At the HSE06 level, rhenium replacing silicon (Re_Si) in α-quartz SiO2 (P3221, trigonal) shows a shortest Re–O bond length, q = +2 of 1.76 Å, a magnitude of the Re displacement from its lattice site for defect charge +2 of 0.01 Å, a shortest Re–O bond length, q = +1 of 1.82 Å, a magnitude of the Re displacement from its lattice site for defect charge +1 of 0.04 Å, a shortest Re–O bond length, q = 0 of 1.85 Å and a magnitude of the Re displacement from its lattice site for defect charge 0 of 0.06 Å.
At the DD-RSH-CAM level, rhenium replacing hafnium (Re_Hf) in monoclinic HfO2 (P21/c, monoclinic) shows a shortest Re–O bond length, q = +3 of 1.79 Å, a magnitude of the Re displacement from its lattice site for defect charge +3 of 0.04 Å, a shortest Re–O bond length, q = +2 of 1.84 Å, a magnitude of the Re displacement from its lattice site for defect charge +2 of 0.05 Å, a shortest Re–O bond length, q = +1 of 1.93 Å and a magnitude of the Re displacement from its lattice site for defect charge +1 of 0.05 Å.